Simulation summary

| formula | symmetry | case | observed | theory | remark | calculated band gap [eV] |
|---|---|---|---|---|---|---|
| YFe4Pt2 | P42/mnm | - | - | DFT-r2SCAN | - | 0.00 |
| triclinic V$_{3}$Re$_{3}$Os$_{2}$B$_{4}$ (vanadium rhenium osmium boride) | #1 | spin-paired calculation | - | DFT-r2SCAN | - | 0.00 |
| LiFeCl4 | P-42c | - | - | r2SCAN+rVV10 | - | 2.21 |
| monoclinic Li$_{2}$Pt$_{3}$S$_{4}$ (lithium platinum sulfide) | #14 | - | - | r2SCAN+rVV10 | - | 1.19 |
| orthorhombic Rb$_{2}$Pt$_{3}$Se$_{4}$ (rubidium platinum selenide) | #69 | - | - | DD-r2SCANH with spin-orbit coupling | - | 2.21 |
| tetragonal BaFe$_{2}$Se$_{4}$ (barium iron selenide) | #87 | - | - | DFT-HSE06 | - | 1.99 |
| hexagonal La$_{2}$Au intermetallic | #189 | - | - | DFT-r2SCAN | - | 0.00 |
| orthorhombic CaThF$_{6}$ (calcium thorium fluoride) | #51 | - | - | DFT-HSE06 | - | 8.91 |
| orthorhombic Cs$_{3}$Tl$_{3}$Bi$_{2}$ intermetallic | #63 | - | - | DFT-PBE | - | 0.41 |
| rhombohedral Hf$_{2}$Zr$_{3}$N$_{5}$ (hafnium zirconium nitride) | #160 | - | - | DFT-r2SCAN | - | 0.00 |
| orthorhombic TaRhSi (tantalum rhodium silicide) | #62 | - | - | DFT-r2SCAN | - | 0.00 |
| orthorhombic CaNiMn$_{2}$O$_{6}$ (calcium nickel manganese oxide) | #65 | - | - | r2SCAN+U | - | 0.91 |
| hexagonal RuB$_{3}$ (ruthenium boride) | #187 | - | - | DFT-PBEsol | - | 0.00 |
| cubic Li$_{2}$MoO$_{4}$ (lithium molybdenum oxide) | #227 | - | - | G0W0 with spin-orbit coupling | - | 6.63 |
| monoclinic Rb$_{6}$Fe$_{2}$Ge$_{5}$As$_{7}$ | #8 | - | - | DFT-r2SCAN | - | 0.11 |
| rhombohedral Sc$_{3}$In$_{3}$TeO$_{12}$ | #146 | - | - | DFT-r2SCAN | - | 3.12 |
| monoclinic La$_{2}$O(CN$_{2}$)$_{2}$ | #15 | - | - | DFT-HSE06 | - | 4.02 |
| Ba12Ho7AlO24 | P2 | - | - | DFT-HSE06 | 4f levels left out | 4.71 |
| rhombohedral Tl$_{2}$Ba$_{2}$Se$_{3}$ (thallium barium selenide) | #166 | - | - | r2SCAN+rVV10 | - | 1.99 |
| orthorhombic VOF | #62 | - | - | r2SCAN+U | - | 0.84 |
| TlPO4 | Cmcm | - | - | DFT-HSE06 | - | 2.54 |
| rock-salt TlBr | Fm-3m | - | TlBr (cubic, Pm-3m): band gap 2.68 eV (298 K) | DFT-HSE06 | - | 2.71 |
| monoclinic AgAsSe$_{2}$ | #14 | - | AgAsSe2 (rocksalt (B1), Fm-3m): band gap 0.9 eV | DFT-HSE06 | - | 1.93 |
| tetragonal NaLaHg$_{2}$F$_{8}$ (sodium lanthanum mercury fluoride) | #97 | - | - | DFT-HSE06 | - | 4.46 |